## NiAu₂CuIn₂ (No. 156)
HSE06 results
remark: doubtful: it includes the strain energy of another functional's geometry
ΔEf: -0.10 eV/atom

## Ba₃Co (No. 65)
LDA results
remark: doubtful: it includes the strain energy of another functional's geometry
ΔEf: 0.33 eV/atom

## YTaN₂O (No. 14)
r2SCAN results
remark: doubtful: it includes the strain energy of another functional's geometry
ΔEf: -2.25 eV/atom

## Sc₂CuAl₃ (No. 156)
PBEsol results
ΔEf: -0.43 eV/atom

## Au₄Ag₂Sn₃ (No. 12)
HSE06 results
ΔEf: -0.05 eV/atom

## GeSe₃ (No. 11)
HSE06 results
remark: doubtful: it includes the strain energy of another functional's geometry
ΔEf: 0.00 eV/atom

## La8As2Te4SeS (C2/m)
r2SCAN results
ΔEf: -2.01 eV/atom

## CuGa₃As₂Se₂ (No. 115)
HSE06 results
ΔEf: -0.54 eV/atom

## Ba₂SrCu₃As₃ (No. 155), R32 order with 42% unlike pairs
PET-OMat-S (machine-learned potential) results
ΔEf: -0.74 eV/atom

## K₄Sn₄As₂BiSb (No. 107)
LDA results
remark: doubtful: it includes the strain energy of another functional's geometry
ΔEf: -0.21 eV/atom

## HfZrPt₂Pd₄ (No. 123)
TM results
remark: doubtful: it includes the strain energy of another functional's geometry
ΔEf: -0.91 eV/atom

## LiNi₂Al (No. 123)
PBEsol results
ΔEf: -0.32 eV/atom

## Sn₆Si₃C (No. 119)
BLYP results
remark: doubtful: it includes the strain energy of another functional's geometry
ΔEf: 0.46 eV/atom

## SrCa₃Ge₆ (No. 6)
PBEsol results
ΔEf: -0.35 eV/atom

## Hf₂TiV₂Se₁₀ (No. 164)
rVV10 results
ΔEf: -0.95 eV/atom

## Pt5Cu (P-62m)
vdW-DF2 results
remark: doubtful: it includes the strain energy of another functional's geometry
ΔEf: 0.15 eV/atom